DFT results

crystal & space group & functional & highest spin moment of any atom [Bohr magnetons] \\
\hline
NiFeTiO$_{5}$ & Amm2, #38 & HSE06 & 2.073 \\